Calculated properties

Compound & Space group & System & Theory & Remark & log10 of the vacancy concentration per host atom required to trap 50% of the Cl at 100 °C & log10 of the vacancy concentration per host atom required to trap 50% of the Cl at 400 °C & log10 of the vacancy concentration per host atom required to trap 50% of the Cl at 800 °C \\
\hline
iridium silicide (IrSi) & Pnma, #62 & V_Si–Cl complex & r2SCAN+rVV10 on rescaled r2SCAN geometries & not checked against measurements; the small cell strains the interstitial, raising its energy & -64.5 & -36.0 & -22.7 \\